Computed values

amorphous In-Zn oxide (In:Zn = 2:1), O atom (bonded to 3 In and 2 Zn at 2.11 to 2.39 Å), defect-free, quenched sample 4 / HSE06 on r2SCAN geometries (remark: such values missed their lab check; a learned potential made the glass) / ¹⁷O C_Q: 1.89 MHz
melt-quenched amorphous InGaZnO4 (quench rate 270 K/ps), O atom (bonded to 2 Ga and 1 Zn; 2.63 Å from the defect) at an O vacancy with one H 4.6 Å away (charge +1; as H on metal; the missing O was bonded to 1 In and 3 Zn; the metals nearest to the vacant site are Zn at 1.9 Å, Zn at 2.3 Å, In at 2.6 Å, Zn at 2.9 Å and Ga at 3.2 Å) / HSE06 on r2SCAN geometries (remark: such values missed their lab check; a learned potential made the glass; includes a lasting rearrangement of the glass) / ¹⁷O C_Q: 6.10 MHz
a-GaZnO (Ga:Zn = 5:1), O atom (bonded to 3 Ga; 3.86 Å from the defect) at an O vacancy (charge 0; the missing O was bonded to 3 Ga; nearest metals Ga at 1.4 Å, Ga at 1.6 Å, Ga at 2.0 Å, Ga at 2.8 Å and Zn at 3.1 Å) / DFT (r2SCAN) (remark: such values missed their lab check; a learned potential made the glass) / ¹⁷O C_Q: 5.46 MHz / quadrupolar asymmetry: 0.49
amorphous In-Zn oxide (In:Zn = 5:1), O atom (bonded to 3 In and 1 Zn; 3.69 Å from the defect) at an O vacancy (charge 0; the missing O was bonded to 3 In; nearest metals In at 1.5 Å, In at 1.9 Å, In at 2.7 Å, In at 2.8 Å and Zn at 2.9 Å) / DFT (r2SCAN) (remark: such values missed their lab check; a learned potential made the glass; the sign means little, as η is near 1) / ¹⁷O C_Q: -2.14 MHz / quadrupolar asymmetry: 1
amorphous phase of In-Ga-Zn-O with 1:2:1 cation stoichiometry, O atom (bonded to 1 In and 2 Ga at 1.83 to 2.17 Å) (the lower in coupling of 2 such), defect-free, melt-quenched sample 5 / DFT (r2SCAN) (remark: such values missed their lab check; a learned potential made the glass) / ¹⁷O C_Q: 5.34 MHz / quadrupolar asymmetry: 0.37
amorphous phase of In-Ga-Zn-O with 5:1:3 cation stoichiometry, O atom (bonded to 3 In and 1 Zn at 1.91 to 2.38 Å), defect-free, melt-quenched sample 5 / DFT (r2SCAN) (remark: such values missed their lab check; a learned potential made the glass) / ¹⁷O C_Q: 1.84 MHz / quadrupolar asymmetry: 0.77
amorphous In-Ga-Zn oxide (In:Ga:Zn = 1:4:1), O atom (bonded to 3 Ga; to 3 Ga and 1 Zn without the defect; 3.55 Å from the defect) at an O vacancy holding one H (charge +1; as H on metal; the missing O was bonded to 1 In, 1 Ga and 2 Zn; nearest metals Zn at 1.9 Å, Zn at 1.9 Å, In at 2.2 Å, Ga at 2.5 Å and Ga at 3.6 Å) / DFT (r2SCAN) (remark: such values missed their lab check; a learned potential made the glass) / ¹⁷O C_Q: 5.17 MHz / quadrupolar asymmetry: 0.70
a-GaZnO (Ga:Zn = 1:1), O atom (bonded to 3 Ga and 1 Zn at 1.91 to 2.04 Å), defect-free, melt-quenched sample 3 / HSE06 on r2SCAN geometries (remark: such values missed their lab check; a learned potential made the glass) / ¹⁷O C_Q: 1.19 MHz
a-InGaO (In:Ga = 1:5), O atom (bonded to 1 In and 2 Ga at 1.82 to 2.14 Å) (the higher in coupling of 2 such), defect-free, melt-quenched sample 6 / DFT (r2SCAN) (remark: such values missed their lab check; a learned potential made the glass) / ¹⁷O C_Q: 6.27 MHz / quadrupolar asymmetry: 0.30
a-InGaO (In:Ga = 1:2), O atom (bonded to 2 In and 1 Ga; 3.50 Å from the defect) at an O vacancy (charge 0; the missing O was bonded to 1 In and 2 Ga; nearest metals Ga at 1.2 Å, In at 2.2 Å, Ga at 2.6 Å, Ga at 2.8 Å and Ga at 3.5 Å) / DFT (r2SCAN) (remark: such values missed their lab check; a learned potential made the glass) / ¹⁷O C_Q: 4.09 MHz / quadrupolar asymmetry: 0.31
amorphous In-Ga-Zn oxide (In:Ga:Zn = 3:1:1), O atom (bonded to 1 In, 1 Ga and 1 Zn; 2.71 Å from the defect) at interstitial H (charge -1; as H on metal; nearest metals In at 1.7 Å, Ga at 2.4 Å, Ga at 2.9 Å, In at 2.9 Å and In at 3.2 Å) / LAK on r2SCAN geometries (remark: such values missed their lab check; a learned potential made the glass; usually not the lowest form at this charge) / ¹⁷O C_Q: 5.88 MHz
amorphous form of In2O3, O atom (bonded to 3 In; 3.13 Å from the defect) at interstitial H (charge +1; as a hydroxyl; nearest metals In at 2.4 Å, In at 2.6 Å, In at 2.7 Å, In at 2.9 Å and In at 3.0 Å) / HSE06 on r2SCAN geometries (remark: such values missed their lab check; a learned potential made the glass) / ¹⁷O C_Q: 4.85 MHz
a-InZnO (In:Zn = 1:1), O atom (bonded to 2 In and 2 Zn; 2.86 Å from the defect) at interstitial H (charge -1; as a hydroxyl; nearest metals Zn at 2.4 Å, Zn at 2.5 Å, Zn at 2.8 Å, Zn at 2.8 Å and Zn at 2.8 Å) / DFT (r2SCAN) (remark: such values missed their lab check; a learned potential made the glass; it may ionize in a larger cell; metals trap two of the electrons, and in HSE06 such forms are almost never as stable as charge +1) / ¹⁷O C_Q: -1.04 MHz / quadrupolar asymmetry: 0.21
amorphous phase of In-Ga-Zn-O with 2:1:3 cation stoichiometry, O atom (bonded to 2 In and 1 Zn; 2.75 Å from the defect) at interstitial H (charge -1; as H on metal; nearest metals In at 1.9 Å, In at 2.5 Å, In at 2.5 Å, Zn at 2.5 Å and Ga at 2.7 Å) / HSE06 on r2SCAN geometries (remark: such values missed their lab check; a learned potential made the glass; usually not the lowest form at this charge) / ¹⁷O C_Q: 4.15 MHz
a-InGaO (In:Ga = 2:1), O atom (bonded to 3 In at 2.05 to 2.10 Å), defect-free, melt-quenched sample 6 / HSE06 on r2SCAN geometries (remark: such values missed their lab check; a learned potential made the glass) / ¹⁷O C_Q: 4.63 MHz
amorphous phase of In-Ga-Zn-O with 2:3:1 cation stoichiometry, O atom (bonded to 1 In, 1 Ga and 1 Zn; 3.60 Å from the defect) at an O vacancy holding one H (charge +1; as H on metal; the missing O was bonded to 1 In and 2 Ga; nearest metals Ga at 1.6 Å, In at 2.5 Å, Ga at 2.8 Å, Ga at 2.8 Å and In at 3.2 Å) / DFT (r2SCAN) (remark: such values missed their lab check; a learned potential made the glass; includes a lasting rearrangement of the glass; the sign means little, as η is near 1) / ¹⁷O C_Q: 4.70 MHz / quadrupolar asymmetry: 0.92
amorphous phase of In-Ga-Zn-O with 4:1:1 cation stoichiometry, O atom (bonded to 2 In, 1 Ga and 1 Zn; 3.12 Å from the defect) at an O vacancy (charge +2; the missing O was bonded to 3 In and 1 Ga; nearest metals Ga at 2.3 Å, In at 2.6 Å, In at 2.6 Å, In at 2.6 Å and Zn at 2.7 Å) / HSE06 on r2SCAN geometries (remark: such values missed their lab check; a learned potential made the glass) / ¹⁷O C_Q: -2.46 MHz
amorphous phase of In-Ga-Zn-O with 1:3:6 cation stoichiometry, O atom (bonded to 2 Ga and 2 Zn; 2.97 Å from the defect) at an O vacancy holding one H (charge +1; as H on metal; the missing O was bonded to 2 Ga and 2 Zn; nearest metals Zn at 1.8 Å, Ga at 1.9 Å, Ga at 2.4 Å, Zn at 2.4 Å and Ga at 3.5 Å) / HSE06 on r2SCAN geometries (remark: such values missed their lab check; a learned potential made the glass) / ¹⁷O C_Q: -2.39 MHz
amorphous phase of In-Ga-Zn-O with 1:3:2 cation stoichiometry, O atom (bonded to 1 In, 1 Ga and 2 Zn; 2.54 Å from the defect) at an O vacancy with one H 3.9 Å away (charge -1; as H on metal; the missing O was bonded to 1 Ga and 3 Zn; the metals nearest to the vacant site are Ga at 1.6 Å, Zn at 1.6 Å, Ga at 2.0 Å, Ga at 3.2 Å and Ga at 3.3 Å) / DFT (r2SCAN) (remark: such values missed their lab check; a learned potential made the glass; it may ionize in a larger cell; metals trap two of the electrons, and in HSE06 such forms are almost never as stable as charge +1; the sign means little, as η is near 1) / ¹⁷O C_Q: -3.29 MHz / quadrupolar asymmetry: 0.99
amorphous phase of In-Ga-Zn-O with 3:2:1 cation stoichiometry, O atom (bonded to 2 In, 1 Ga and 1 Zn; 3.57 Å from the defect) at an O vacancy with two H 2.1 and 4.1 Å away (charge +2; as one H on metal and a hydroxyl; the missing O was bonded to 1 In and 2 Ga; the metals nearest to the vacant site are Ga at 2.4 Å, In at 2.5 Å, Ga at 2.6 Å, In at 3.2 Å and In at 3.3 Å) / HSE06 on r2SCAN geometries (remark: such values missed their lab check; a learned potential made the glass) / ¹⁷O C_Q: 1.22 MHz
amorphous In-Zn oxide (In:Zn = 1:5), O atom (bonded to 2 In and 2 Zn at 2.03 to 2.31 Å), defect-free, quenched sample 6 / DFT (r2SCAN) (remark: such values missed their lab check; a learned potential made the glass) / ¹⁷O C_Q: -2.56 MHz / quadrupolar asymmetry: 0.86
amorphous phase of In-Ga-Zn-O with 1:1:4 cation stoichiometry, O atom (bonded to 3 Zn; 3.73 Å from the defect) at an O vacancy with one H 2.9 Å away (charge -1; as H on metal; the missing O was bonded to 4 Zn; the metals nearest to the vacant site are Zn at 1.1 Å, Zn at 1.6 Å, Zn at 2.2 Å, Zn at 3.2 Å and Zn at 3.3 Å) / DFT (r2SCAN) (remark: such values missed their lab check; a learned potential made the glass; metals trap two of the electrons, and in HSE06 such forms are almost never as stable as charge +1; includes a lasting rearrangement of the glass) / ¹⁷O C_Q: 4.19 MHz / quadrupolar asymmetry: 0.34
amorphous Ga-Zn oxide (Ga:Zn = 1:2), O atom (bonded to 1 Ga and 3 Zn; 2.93 Å from the defect) at an O vacancy (charge +2; the missing O was bonded to 2 Ga and 2 Zn; nearest metals Zn at 2.1 Å, Ga at 2.2 Å, Ga at 2.5 Å, Zn at 2.6 Å and Zn at 3.1 Å) / HSE06 on r2SCAN geometries (remark: such values missed their lab check; a learned potential made the glass; includes a lasting rearrangement of the glass) / ¹⁷O C_Q: -3.00 MHz
a-InGaO (In:Ga = 1:1), O atom (bonded to 2 In and 1 Ga at 1.83 to 2.11 Å), defect-free, melt-quenched sample 7 / DFT (r2SCAN) (remark: such values missed their lab check; a learned potential made the glass) / ¹⁷O C_Q: 3.72 MHz / quadrupolar asymmetry: 0.28
amorphous Ga-Zn oxide (Ga:Zn = 2:1), O atom (bonded to 2 Ga and 2 Zn; to 2 Ga and 1 Zn without the defect; 2.64 Å from the defect) at interstitial H (charge -1; as H on metal; nearest metals Ga at 1.6 Å, Ga at 2.5 Å, Zn at 2.6 Å, Ga at 2.9 Å and Ga at 3.1 Å) / LAK on r2SCAN geometries (remark: such values missed their lab check; a learned potential made the glass; usually not the lowest form at this charge) / ¹⁷O C_Q: 3.32 MHz
amorphous form of Ga2O3, O atom (bonded to 3 Ga; 2.64 Å from the defect) at an O vacancy holding two H (charge +2; as one H on metal and a hydroxyl; the missing O was bonded to 3 Ga; nearest metals Ga at 1.7 Å, Ga at 2.1 Å, Ga at 2.9 Å, Ga at 3.3 Å and Ga at 3.4 Å) / LAK on r2SCAN geometries (remark: such values missed their lab check; a learned potential made the glass) / ¹⁷O C_Q: 5.01 MHz
amorphous phase of In-Ga-Zn-O with 5:1:6 cation stoichiometry, O atom (bonded to 1 In and 3 Zn; 2.84 Å from the defect) at an O vacancy holding two H (charge 0; as two H on metals; the missing O was bonded to 4 Zn; nearest metals Zn at 1.9 Å, Zn at 1.9 Å, Zn at 1.9 Å, Zn at 2.2 Å and Ga at 3.5 Å) / DFT (r2SCAN) (remark: such values missed their lab check; a learned potential made the glass) / ¹⁷O C_Q: 2.07 MHz / quadrupolar asymmetry: 0.60